First-principles data

crystal, symmetry, theory, calculated Eg^dir [eV]
orthorhombic Al2RuO5, No. 63, r2SCAN, 0.34